When Br trapped at a vacancy of Mo in MoN [#62] is calculated with r2SCAN+rVV10 on rescaled r2SCAN geometries (remark: not checked against measurements; the small cell strains the interstitial, raising its energy; the small cell strains the trapped impurity, raising its energy), the log10 of the vacancy concentration per host atom required to trap 50% of the Br at 100 °C is -34.6, the log10 of the vacancy concentration per host atom required to trap 50% of the Br at 400 °C is -19.3 and the log10 of the vacancy concentration per host atom required to trap 50% of the Br at 800 °C is -12.2.
We ran PBEsol on rescaled r2SCAN geometries on Br trapped at a vacancy of Ta in TaN [P-62m] (the lowest of the inequivalent Ta sites) (remark: not checked against measurements; the small cell strains the interstitial, raising its energy; includes the vacancy's move to another kind of site) and found that its log10 of the vacancy concentration per host atom required to trap 50% of the Br at 100 °C is -71.8, its log10 of the vacancy concentration per host atom required to trap 50% of the Br at 400 °C is -40.0 and its log10 of the vacancy concentration per host atom required to trap 50% of the Br at 800 °C is -25.3.